First-principles data

Within r²SCAN+rVV10 on rescaled rev-vdW-DF2 geometries, one silver atom incorporated on the niobium sublattice of NbSi2 at 0.7 Å below the silicon-terminated (10-12) face (remark: the same calculation in rev-vdW-DF2 missed its lab check on pure metals; a host atom moved far off its site) is found to have an Ag_Nb defect formation energy with chemical potentials from solid Ag and solid Nb of 2.08 eV and a segregation energy relative to the equivalent site 4.1 Å below the surface (negative if this site is favored) of -1.80 eV.